Calculated properties

Compound; Case; Method; Remark; Result
the reaction Mo(CH3NCH2)* → Mo* + CH3NCH2* on Mo(321); -; RPBE//rev-vdW-DF2; an earlier saddle may be higher; activation barrier relative to the adsorbed reactant 0.36 eV
reaction Ru(EtCp)* → Ru* + (EtCp)* on Ru(10-11); -; r²SCAN+rVV10//rev-vdW-DF2; "the same calculation in rev-vdW-DF2 missed its lab check; an earlier saddle may be higher; only an estimate, as no saddle converged"; activation barrier relative to the adsorbed reactant 1.24 eV
reaction Hf(CH3)2(Cp)* → Hf(CH3)(Cp)* + CH3* on Si-terminated HfSi(210) (axes b < c < a); -; rev-vdW-DF2; this method missed its lab check; activation barrier relative to the adsorbed reactant 0.78 eV
surface reaction CCHCHCCHC(ads) → CHCCHCHC(ads) + C(ads) on nitrogen-covered Rh(111) (4.0 N atoms/nm²); 1.01 nm² cell; RPBE//rev-vdW-DF2; the layer rearranges into a higher form than its reference, and a lower one may exist; "activation barrier relative to the adsorbed reactant 1.28 eV; reverse activation barrier from the separately adsorbed products 1.25 eV; change in transition-state energy from the clean surface, with both energies relative to the gas 1.01 eV"
dissociation of adsorbed CH₃CNCH into adsorbed CH₂CNCH and H on Ir(111); -; r²SCAN+rVV10//rev-vdW-DF2; the same calculation in rev-vdW-DF2 missed its lab check; activation barrier relative to the adsorbed reactant 0.54 eV
cleavage of adsorbed N(CH₃)₂ into adsorbed CH₃NCH₂ and one H adatom on the Si-terminated (021) face of TiSi₂ in the C49 structure (lattice constants ordered a < c < b); -; optB88-vdW//rev-vdW-DF2; the same calculation in rev-vdW-DF2 missed its lab check; activation barrier relative to the adsorbed reactant 1.43 eV
reaction Ni(CH3C(O)CHC(CH2)O)(acac)* → Ni(acac)* + CH3C(O)CHC(CH2)O* on Si-terminated NiSi2(111); acac: acetylacetonate; rev-vdW-DF2; "this method missed its lab check; the barrier may be too low, as DFT didn't follow the whole path; the barrier may be far too high, as the path may not begin at the reactant's lowest pose"; activation barrier relative to the adsorbed reactant 0.74 eV
Cl atom transfer from adsorbed SiCl₃CH₃ to the Si-terminated TaSi₂(10-12) surface, leaving SiCl₂CH₃*; -; RPBE//rev-vdW-DF2; the reactant is unbound in this method, so this means little; activation barrier relative to the adsorbed reactant 0.89 eV